First-principles data

formula	case	functional	remark	energy above the monoclinic bulk (space group P21/c), with H$_2$O referenced to the free molecule at 0 K [meV per cation]	energy of the uncleaved crystal above the bulk monoclinic phase (space group P21/c) [meV per cation]
a free-standing (210) film of 8 cation layers cut from antipolar orthorhombic (Pbca) Hf0.5Zr0.5O2	indexed on a 10.0 × 5.2 × 5.1 Å cell, Hf and Zr in alternate planes, with 3 H2O taken up on each face per 73 Å² cell	r2SCAN+rVV10	not checked against measurements	209.9	22.0